We ran r2SCAN meta-GGA on stannite-type copper cobalt tin selenide (for T = 300 K) and found that its frequency ω at which the normalized cumulative κ_L reaches 50% is 32 1/cm and its frequency ω at which the normalized cumulative κ_L reaches 90% is 75 1/cm.

When HfBe5 (P6/mmm) is calculated with r2SCAN with spin–orbit coupling (remark: The undoped crystal's own electrons and holes change the coefficient by 10 μV/K or more up to 10²¹ per cm³ at 300 K, up to 10²¹ at 600 K and up to 10²¹ at 900 K, and the second set's often at heavier doping and lower temperature too. Those values hang on the overlap, and on giving electrons and holes the same relaxation time. HSE06 gives these bands no gap), the relaxation-time-normalized electrical conductivity of the undoped crystal at 300 K is 290 ×10¹⁸ per Ω m s, the relaxation-time-normalized electrical conductivity of the undoped crystal at 600 K is 290 ×10¹⁸ per Ω m s and the relaxation-time-normalized electrical conductivity of the undoped crystal at 900 K is 300 ×10¹⁸ per Ω m s.